Simulation summary

Boltzmann equation in PET-MAD, on a structure that the potential relaxed and DFT didn't gives GaInO6Zn3 [R3m] (temperature: 300) a mean lattice thermal conductivity at 300 K by the Boltzmann equation in a learned potential of 23.20 W/(m K), a lattice thermal conductivity in its best direction at 300 K by the Boltzmann equation in a learned potential of 27.84 W/(m K), a lattice thermal conductivity in its worst direction at 300 K by the Boltzmann equation in a learned potential of 13.91 W/(m K), a ratio of the best direction's lattice thermal conductivity to the worst's at 300 K by the Boltzmann equation in a learned potential of 2.00, a mean lattice thermal conductivity with one isotope of each element at 300 K by the Boltzmann equation in a learned potential of 24.36 W/(m K) and a mean width of the phonons, as a share of their frequency, at 300 K by the Boltzmann equation in a learned potential of 1.19 %.